Simulation summary

crystal & symmetry & method & result \\
\hline
TiS2Cl2 & C2/m & HSE06 & computed least direct gap 1.97 eV; computed band gap with spin-orbit coupling 1.94 eV \\
C₁₅H₈BrNS₂ & #2 & r²SCAN+rVV10 & electron mass (at 15° from a) 2.3 m_e; electron mass (at 15° from the normal to the ac plane) 6.1 m_e \\
Gd1 K2 O8 Rb1 V2 & #164 & r²SCAN & field gradient Vzz (V) -2.69 ×10²¹ V/m²; field gradient's asymmetry (V) 0.00; quadrupole coupling size (V) 3.39 MHz; highest NQR line (V) 0.726 MHz \\
hexagonal intermetallic Cs$_{5}$KBi$_{2}$ & P$\bar{6}$m2, No. 187 & r²SCAN+rVV10 shifted to the HSE06 gap & computed onset above band gap 0.44 eV; onset of direct absorption at 10 per μm 1.28 eV; direct absorption at 589 nm 30 per μm; efficiency of an ideal solar cell 0.5 μm thick by direct absorption 3.0 % \\
triclinic WSe$_{4}$Cl & P$\bar{1}$, No. 2 & r²SCAN+rVV10 & electrons per atom (filled shells, W 5d) 4.9; electrons per atom (filled shells, Se 4p) 4.0; band centre from the valence band top (filled shells, Se 4p) -3.28 eV; electrons per atom (filled shells, Cl 3p) 5.5; band centre from the valence band top (filled shells, Cl 3p) -2.01 eV \\
WPt5 & P-62m & r²SCAN & absorption of a small sphere in water (400 to 700 nm) 9.7 μm²/μm³; absorption of a small sphere in water (700 to 1350 nm) 3.6 μm²/μm³ \\
orthorhombic intermetallic Ta$_{2}$Ru$_{5}$Rh & Pbam, No. 55 & r²SCAN & states at Fermi level with spin-orbit coupling 0.99 per eV per atom; cohesive energy with spin-orbit coupling 6.63 eV/atom \\
Ti3VMo & C2/m & r²SCAN & quadrupole coupling size (Mo) 3.25 MHz; highest NQR line (Mo) 0.921 MHz \\
Zr5Al2Te2 & Cmce & r²SCAN & mean Bader basin volume (Zr) 17.6 Å³; mean Bader basin volume (Al) 22.4 Å³; mean Bader basin volume (Te) 32.2 Å³ \\
orthorhombic magnesium rhodium germanide Mg$_{5}$Rh$_{6}$Ge & Immm, No. 71 & r²SCAN & resistivity times mean free path along worst axis 12.1 ×10⁻¹⁶ Ω m² \\
rhombohedral ZnAl$_{4}$As$_{4}$Se & R3m, No. 160 & HSE06 & computed band gap 2.14 eV \\
orthorhombic barium promethium silver telluride BaPmAgTe$_{3}$ & Cmcm, No. 63 & r²SCAN+rVV10 & electron mass (along a) 0.33 m_e; electron mass (along c) 0.95 m_e; electron mass (along b) 0.96 m_e \\
rhombohedral intermetallic PdPt$_{2}$In$_{4}$ & R$\bar{3}$m, No. 166 & r²SCAN & electrons per atom (filled shells, In 5p) 1.8; band centre from the Fermi level (filled shells, In 5p) -3.48 eV \\
hexagonal intermetallic BaPt$_{3}$Ga$_{2}$ & P6/mmm, No. 191 & r²SCAN & mean Bader basin volume (Ba) 23.3 Å³; mean Bader basin volume (Pt) 22.0 Å³; mean Bader basin volume (Ga) 12.7 Å³ \\
tetragonal rubidium tin chloride RbSn$_{2}$Cl$_{5}$ & I4/mcm, No. 140 & r²SCAN+rVV10 & electrons per atom (filled shells, Rb 4p) 6.0; band centre from the valence band top (filled shells, Rb 4p) -9.19 eV; electrons per atom (filled shells, Sn 5s) 1.9; band centre from the valence band top (filled shells, Sn 5s) -4.26 eV; electrons per atom (filled shells, Sn 5p) 1.4; electrons per atom (filled shells, Cl 3p) 5.5 \\
orthorhombic intermetallic Sr$_{2}$Pd$_{2}$Al & Fdd2, No. 43 & r²SCAN & interband ε2 (0.5 eV) 70; interband ε2 (0.75 eV) 57; interband ε2 (1 eV) 36; interband ε2 (1.25 eV) 28; interband ε2 (1.5 eV) 19; interband ε2 (2 eV) 11 \\
Cu6AuSi2 & C2/m & r²SCAN & states at Fermi level with spin-orbit coupling 0.25 per eV per atom \\
orthorhombic rhodium zinc silicide Rh$_{6}$Zn$_{5}$Si & Immm, No. 71 & r²SCAN & energy of formation -0.59 eV/atom \\
tetragonal silver gallium sulfide AgGa$_{2}$S$_{4}$ & P$\bar{4}$2m, No. 111 & r²SCAN & resistivity times mean free path along worst axis 84.1 ×10⁻¹⁶ Ω m²; spin polarisation of current -23 % \\
Tb3CuSiS7 & P63 & r²SCAN & bulk modulus 76 GPa \\
Tl2SnTeO6 & P-31c & r²SCAN+rVV10 & electrons per atom (filled shells, Tl 6s) 1.7; band centre from the valence band top (filled shells, Tl 6s) -3.27 eV; electrons per atom (filled shells, Tl 6p) 0.7; band centre from the valence band top (filled shells, Tl 6p) -3.18 eV; electrons per atom (filled shells, Sn 5s) 0.7; band centre from the valence band top (filled shells, Sn 5s) -7.28 eV \\
AuZn2 & Cmcm & r²SCAN & reflectance (450 nm) 64 %; reflectance (550 nm) 66 %; reflectance (633 nm) 69 %; reflectance (650 nm) 70 % \\
monoclinic indium aluminum chromium selenide In$_{2}$AlCrSe$_{6}$ & C2/c, No. 15 & r²SCAN shifted to the HSE06 gap & refractive index at long wavelengths 2.96; electronic permittivity 8.77; refractive index at 589 nm 3.41; birefringence at long wavelengths 0.122; birefringence at 589 nm 0.466; onset of direct absorption at 1 per μm 1.55 eV \\
tetragonal C$_{8}$H$_{6}$ClNO$_{3}$ & P4$_{3}$, No. 78 & r²SCAN+rVV10 & electron mass (in the ab plane) 2.4 m_e; electron mass (along c) 5.7 m_e \\
MgNiGe2O6 & C2/c & r²SCAN+U shifted to the HSE06 gap & refractive index at long wavelengths 1.78; electronic permittivity 3.16; refractive index at 589 nm 1.81; birefringence at long wavelengths 0.040; birefringence at 589 nm 0.042; Abbe number 42 \\
monoclinic intermetallic CuAgSn$_{4}$ & C2/c, No. 15 & r²SCAN & mean Bader basin volume (Cu) 14.5 Å³; mean Bader basin volume (Ag) 23.3 Å³; mean Bader basin volume (Sn) 26.3 Å³ \\
trigonal lithium thulium arsenide Li$_{3}$TmAs$_{2}$ & P$\bar{3}$m1, No. 164 & r²SCAN & mean Bader basin volume (Li) 3.5 Å³; mean Bader basin volume (Tm) 16.1 Å³; mean Bader basin volume (As) 37.6 Å³ \\
La4Ni3Cu & Pmm2 & r²SCAN & plasma frequency 3.92 eV; rms Fermi velocity 3.91 ×10⁵ m/s; resistivity times mean free path 13.4 ×10⁻¹⁶ Ω m²; lowest plasma frequency 3.06 eV; highest plasma frequency 4.62 eV; resistivity times mean free path along best axis 9.52 ×10⁻¹⁶ Ω m² \\
tetragonal C$_{8}$F$_{8}$ & I4$_{1}$/a, No. 88 & r²SCAN+rVV10 shifted to the HSE06 gap & refractive index at 589 nm (across c) 1.59; refractive index at 589 nm (along c) 1.77 \\
LiBe4P3 & R-3m & r²SCAN shifted to the HSE06 gap & refractive index at long wavelengths 2.93; electronic permittivity 8.61; refractive index at 589 nm 3.20; birefringence at long wavelengths 0.090; birefringence at 589 nm 0.107; onset of direct absorption at 1 per μm 2.75 eV \\
monoclinic potassium neptunium oxide KNp$_{4}$O$_{12}$ & C2/m, No. 12 & r²SCAN+U & volume 17.4 Å³/atom \\
tetragonal intermetallic Ti$_{3}$PdAl$_{4}$ & P4/mmm, No. 123 & r²SCAN & field gradient Vzz (Pd) 5.96 ×10²¹ V/m²; field gradient's asymmetry (Pd) 0.00; quadrupole coupling size (Pd) 95.1 MHz; highest NQR line (Pd) 28.5 MHz \\